DFT results

intermetallic Sn2Cu [P-3m1] was studied in rVV10, where its ΔE_f equals 0.10 eV per atom.
Within DFT-r2SCAN, the calcium sulfide CaS [Fm-3m] (at the lattice parameters of SrS) is found to have an orientationally averaged effective hole mass (harmonic average) of 0.598 mₑ.